Computed values

Formula  Space group  Method  Remark  Heat of formation [eV/atom]
InSn3  I-42d  HSE06  doubtful: it includes the strain energy of another functional's geometry  0.09
rhombohedral Au$_2$WSe  R$\bar{3}$m  PBEsol  -  0.79
orthorhombic InB$_6$N$_4$As$_3$  Imm2  PET-OMat-S (machine-learned potential)  -  0.09
La2NiZrO6  R-3  r2SCAN  not the ground state  -3.21
BaSr2Lu2O6  I4/mmm  PBEsol  -  -3.05
monoclinic Na$_2$YAsO$_4$  P2/m  MACE-MPA-0 (machine-learned potential)  -  -2.10
orthorhombic MnFe$_5$PtPd  Amm2  r2SCAN  doubtful: it includes the strain energy of another functional's geometry  -0.08
tetragonal NaBe$_4$As$_3$  P4/mmm  PET-OMAD-S (machine-learned potential)  -  -0.21
monoclinic CuFeP$_2$  P2$_1$/m  PBEsol  -  -0.36
hexagonal Cr$_4$NiGaC$_2$  P$\bar{6}$m2  PBEsol  -  -0.09
monoclinic Sr$_2$Fe$_2$CP$_2$  C2/m  PBEsol  -  -0.68
orthorhombic AuSi$_6$F$_5$  Cmcm  rev-vdW-DF2  -  -0.98
tetragonal Pd$_5$Co$_2$Sn  I4/mmm  r2SCAN  -  -0.21
rhombohedral Cd$_5$Zn$_2$Te$_7$  R3m  MACE-MPA-0 (machine-learned potential)  -  -0.48
tetragonal SrAu$_2$Al$_2$  P4/nmm  MS1  -  -0.77
tetragonal HfPdCu  I4mm  r2SCAN  -  -0.54